Simulation summary

Crystal	Space group	Theory	E_mix (ref. MgZnSi₂N₄ and MgZnSi₂P₄, both P21) [meV atom⁻¹]
Mg2Zn2Si4P5N3	P1	SevenNet-l3i5 (machine-learned potential)	120.3
ZnMgSi₂P₃N	P1, No. 1	SevenNet-l3i5 (machine-learned potential)	105.7